MoH2 in Fm-3m by r2SCAN with the coupling to phonons → linear specific heat coefficient at the r2SCAN level 5.36 mJ/(mol K²)